{"compound": "c-silicon", "system": "copper at a substitutional site (Cu_Si), charge +1, spin 1, about C3v symmetry, nucleus: Si with 4 Si at 2.36 Å, 7.7 Å from the atom with the most spin, mean of 6 alike", "method": "HSE06 hybrid DFT", "remark": "the ground state is unsure", "Voronoi spin population of the atom [electrons]": 0.013, "PAW-sphere s spin population of the atom [electrons]": 0.001, "net p-electron spin within the atom's projector augmented-wave sphere [electrons]": 0.005, "integrated d spin density inside the atomic PAW sphere [electrons]": 0.001}
{"compound": "4H-silicon carbide", "space_group": "P63mc", "system": "oxygen–nitrogen complex (O_i–N_i), 4H polytype, charge 0, spin 1/2, about Cs symmetry, nucleus: Si with 1 N at 1.72 Å and 3 C at 1.84 to 1.88 Å, 1.72 Å from the atom with the most spin", "method": "DD-PBE0 on HSE06 geometries", "remark": "this charge is never the stable one", "Voronoi spin population of the atom [electrons]": 0.001}